Task: estimate the r2SCAN result for ScB3N4 (Amm2).
Answer: theoretical E_g^dir 2.670 eV

Q: What does PBEsol give for AuTaBr6 (R-3) (external pressure of 4 GPa)?
A: The theoretical E_g^dir is 0.766 eV.

Task: estimate the HSE06 result for RbAgC2 (P42/mmc).
Answer: theoretical E_g^dir 3.800 eV, Voigt–Reuss–Hill shear modulus 11.41 GPa, Hill-averaged Young's modulus 29.67 GPa, stiffness matrix element C11 138.8 GPa, stiffness matrix element C12 4.62 GPa and stiffness matrix element C13 5.91 GPa

Q: What does HSE06 give for AgPS (Pnma)?
A: The theoretical E_g^dir is 1.034 eV.